Calculated properties

Q: What does MACE-MPA-0 (machine-learned potential) give for Rh3PtGa2 [P2/m, monoclinic] ((001) biaxial strain, ε = +3%)?
A: The lowest optical phonon frequency at Γ (imaginary shown as negative) is 42.13 cm⁻¹.